When Sr2TlGa3P4 (Cm) is calculated with LDA (remark: doubtful: it includes the strain energy of another functional's geometry), the alloy formation enthalpy from the R-3m parent compounds SrGa2P2 and SrTl2P2 is 13.16 meV per atom.